Compound & Symmetry & System & Method & Result \\
\hline
AlCu2Y3 & P4/mmm & v_Y (q = 0) defect (14-fold site), 24-atom simulation cell, with respect to the elemental phases & PBEsol & energy of formation 1.8 eV \\
Co4Ag5Cu3 & P3m1 & Fe substituting for Co (next to 9 Co and 3 Cu), 25% Fe & OFR2 & density of states within about 0.4 eV of the Fermi energy 0.657 states/eV per atom; spin polarization near E_F -54.36 %; net spin magnetization integrated over the cell 8.003 μ_B; largest single-site spin moment (m_max) 2.720 μ_B \\
PdBaGe3 & - & thin (100)-oriented layer, around 9 Å in thickness & BLYP & calculated E_gap 0.0 eV \\
LaAuCuGa2 & P4/nmm & (110) surface, 4.3 Å film & r2SCAN+rVV10 & surface energy γ 1.4 J m⁻² \\
ZrPd2Zn2 & - & (100) film, about 11 Å thick (on the ordered crystal's own axes), with Pt for the outermost Pd & r2SCAN & density of states within about 0.2 eV of the Fermi energy 0.659 states/eV per atom \\
Nb2TiVS5O3 & Cm & - & SCAN & density of states within about 0.4 eV of the Fermi energy 0.247 states/eV per atom; spin polarization near E_F 43.17 %; largest single-site spin moment (m_max) 1.776 μ_B \\
AlZn2AgSe4 & I-42m & - & SevenNet-l3i5 (machine-learned potential) & B_0 54 GPa \\
Ru3P2 & P-3m1 & v_P (q = 0) defect, 30-atom supercell & HSEsol & density of states within about 0.4 eV of the Fermi energy 0.427 states/eV per atom \\